crystal, space group, method, result
Cu(H3PO4)2(H2PO4)2, P-1, r2SCAN+U+rVV10, number of 3d electrons per copper atom in filled states 9.2; centroid of the occupied Cu 3d PDOS (E_VBM = 0) -2.79 eV; number of 1s electrons per hydrogen atom in filled states 0.4; centroid of the occupied H 1s PDOS (E_VBM = 0) -7.58 eV; number of 3p electrons per phosphorus atom in filled states 1.1; centroid of the occupied P 3p PDOS (E_VBM = 0) -5.64 eV
MgB2O(OH)6, "P4_2/n, No. 86", DFT-r2SCAN, number of 1s electrons per hydrogen atom in filled states 0.4; centroid of the occupied H 1s PDOS (E_VBM = 0) -6.18 eV; number of 2p electrons per boron atom in filled states 1.1; centroid of the occupied B 2p PDOS (E_VBM = 0) -5.40 eV; number of 2p electrons per oxygen atom in filled states 5.0; centroid of the occupied O 2p PDOS (E_VBM = 0) -3.20 eV
Sc3SnSe2, "Immm, No. 71", DFT-r2SCAN, number of 4p electrons per selenium atom in filled states 4.8; barycentre of the filled part of the Se 4p band referenced to the Fermi energy -4.91 eV
Y2Pd3CuGa4, "P-4m2, No. 115", DFT-r2SCAN, number of 4s electrons per gallium atom in filled states 1.2; barycentre of the filled part of the Ga 4s band referenced to the Fermi energy -6.76 eV; number of 4p electrons per gallium atom in filled states 2.3; barycentre of the filled part of the Ga 4p band referenced to the Fermi energy -2.88 eV
Cu10Zn2Sb4S13, "I-42m, No. 121", DFT-r2SCAN, number of 3d electrons per copper atom in filled states 9.7; centroid of the occupied Cu 3d PDOS (E_VBM = 0) -1.96 eV; number of 3d electrons per zinc atom in filled states 10; centroid of the occupied Zn 3d PDOS (E_VBM = 0) -7.97 eV; number of 5s electrons per antimony atom in filled states 1.8; centroid of the occupied Sb 5s PDOS (E_VBM = 0) -9.32 eV
Pd5SbTe, "P4/mmm, No. 123", DFT-r2SCAN, number of 5s electrons per tellurium atom in filled states 1.7; barycentre of the filled part of the Te 5s band referenced to the Fermi energy -12.97 eV; number of 5p electrons per tellurium atom in filled states 4.1; barycentre of the filled part of the Te 5p band referenced to the Fermi energy -5.01 eV
La2RuCu, "Fm-3m, No. 225", DFT-r2SCAN, number of 5d electrons per lanthanum atom in filled states 2.3; barycentre of the filled part of the La 5d band referenced to the Fermi energy -2.17 eV; number of 4f electrons per lanthanum atom in filled states 0.2; barycentre of the filled part of the La 4f band referenced to the Fermi energy -1.59 eV; number of 4d electrons per ruthenium atom in filled states 7.4; barycentre of the filled part of the Ru 4d band referenced to the Fermi energy -1.61 eV
KIn3Br4, "P2/c, No. 13", r2SCAN+rVV10, number of 3p electrons per potassium atom in filled states 6.0; centroid of the occupied K 3p PDOS (E_VBM = 0) -13.54 eV; number of 5s electrons per indium atom in filled states 1.8; centroid of the occupied In 5s PDOS (E_VBM = 0) -2.96 eV; number of 5p electrons per indium atom in filled states 1.0; number of 4p electrons per bromine atom in filled states 5.4